The O-S pair (interstitial O and S on Ru's site) in Ru (space group P63/mmc) (96-site supercell, 2.11 Å apart, sharing no host neighbours, O beside 3 Ru) was studied in r2SCAN (remark: not checked against measurements; the interaction reaches far, so further shells and periodic images may matter), where its binding energy (positive for attraction) equals 1.213 eV.